Task: estimate the the RPA on a second structure type (on r²SCAN's orbitals) result for B1 gallium nitride.
Answer: ΔE_RPA (zinc blende − this structure) -464 meV per atom

Task: estimate the the RPA on a second structure type (on r²SCAN's orbitals) result for rock-salt calcium polonide.
Answer: ΔE_RPA (zinc blende − this structure) 297 meV per atom